DFT-PBEsol predicts that SrMg2InSn (space group I4mm) has an elastic constant C33 of 88.09 GPa, an elastic constant C44 of 31.41 GPa, a Drude plasma energy (mean over directions) of 4.067 eV, a Drude plasma energy (in the basal plane) of 4.566 eV, a Drude plasma energy (along c) of 2.816 eV and a resistivity times mean free path, ρλ (mean over directions) of 24.82 10⁻¹⁶ Ω m².

DFT-r2SCAN predicts that CsCd4As3 (space group P4/mmm) has an elastic constant C33 of 40.12 GPa, an elastic constant C44 of 12.25 GPa, a Poisson's ratio (Hill average) of 0.269, a longitudinal speed of sound in a polycrystal of 2.968 km/s, a transverse speed of sound in a polycrystal of 1.669 km/s and an elastic Debye temperature of 181.9 K.

DFT-PBEsol predicts that LaIrAl6 (space group P4/mmm) has an elastic constant C33 of 159.6 GPa, an elastic constant C44 of 54.74 GPa, a Poisson's ratio (Hill average) of 0.264, a longitudinal speed of sound in a polycrystal of 5.625 km/s, a transverse speed of sound in a polycrystal of 3.186 km/s and an elastic Debye temperature of 394.2 K.

DFT-HSE06 predicts that LaSc2Al3 (space group P4/mmm) has an elastic constant C33 of 103.3 GPa, an elastic constant C44 of 76.28 GPa and a Poisson's ratio (Hill average) of 0.237.

DFT-PBEsol gives MoGeC2 (space group P3m1) an elastic constant C33 of 413.4 GPa, an elastic constant C44 of 60.97 GPa, a Poisson's ratio (Hill average) of 0.324, a longitudinal speed of sound in a polycrystal of 6.949 km/s, a transverse speed of sound in a polycrystal of 3.546 km/s and an elastic Debye temperature of 513.8 K.

DFT-PBEsol gives CaTlSbCl6 (space group P312) an elastic constant C33 of 14.17 GPa, an elastic constant C44 of 7.24 GPa, a Poisson's ratio (Hill average) of 0.345, a longitudinal speed of sound in a polycrystal of 2.635 km/s, a transverse speed of sound in a polycrystal of 1.280 km/s and an elastic Debye temperature of 135.3 K.

DFT-PBEsol predicts that ordered Sr0.5Ca1.5Li (space group P4mm) has an elastic constant C33 of 21.00 GPa, an elastic constant C44 of 13.91 GPa, a Drude plasma energy (mean over directions) of 3.672 eV, a Drude plasma energy (in the basal plane) of 3.597 eV, a Drude plasma energy (along c) of 3.818 eV and a resistivity times mean free path, ρλ (mean over directions) of 17.90 10⁻¹⁶ Ω m².

DFT-PBEsol gives Y2NBi (space group P4/nmm) an elastic constant C33 of 134.8 GPa, an elastic constant C44 of 21.17 GPa and a Poisson's ratio (Hill average) of 0.312.

HSE06+D3(BJ) gives TiSnTe4 (space group P3m1) an elastic constant C33 of 49.52 GPa, an elastic constant C44 of 12.63 GPa and a Poisson's ratio (Hill average) of 0.288.

rVV10 gives NbMoSSe3 (space group P3m1) an elastic constant C33 of 56.64 GPa, an elastic constant C44 of 8.63 GPa and a Poisson's ratio (Hill average) of 0.283.

DFT-PBEsol predicts that Zr4SiC2S (space group P-6m2) has an elastic constant C33 of 309.9 GPa, an elastic constant C44 of 139.3 GPa, a Poisson's ratio (Hill average) of 0.230, a longitudinal speed of sound in a polycrystal of 7.270 km/s, a transverse speed of sound in a polycrystal of 4.306 km/s and an elastic Debye temperature of 570.4 K.

vdW-DF2 gives CsBaCO3F (space group P-6m2) an elastic constant C33 of 72.81 GPa, an elastic constant C44 of 11.43 GPa, a Poisson's ratio (Hill average) of 0.316, a longitudinal speed of sound in a polycrystal of 3.906 km/s, a transverse speed of sound in a polycrystal of 2.026 km/s and an elastic Debye temperature of 245.1 K.

DFT-PBEsol predicts that CuMgAs (space group P63mc) has an elastic constant C33 of 84.17 GPa, an elastic constant C44 of 7.28 GPa and a Poisson's ratio (Hill average) of 0.331.

HSE12 predicts that Nb2Ni (space group I4/mcm) has an elastic constant C33 of 357.0 GPa, an elastic constant C44 of 73.09 GPa, a Poisson's ratio (Hill average) of 0.377, a longitudinal speed of sound in a polycrystal of 5.738 km/s, a transverse speed of sound in a polycrystal of 2.546 km/s and an elastic Debye temperature of 344.0 K.

DFT-PBEsol gives K3Ta2BiO9 (space group P-3m1) an elastic constant C33 of 281.2 GPa, an elastic constant C44 of 133.4 GPa, a Poisson's ratio (Hill average) of 0.233, a longitudinal speed of sound in a polycrystal of 6.714 km/s, a transverse speed of sound in a polycrystal of 3.962 km/s and an elastic Debye temperature of 553.0 K.

DFT-PBEsol predicts that TaNiSi (space group P-62m) has an elastic constant C33 of 344.8 GPa, an elastic constant C44 of 155.5 GPa, a Poisson's ratio (Hill average) of 0.275, a longitudinal speed of sound in a polycrystal of 5.908 km/s, a transverse speed of sound in a polycrystal of 3.292 km/s and an elastic Debye temperature of 461.6 K.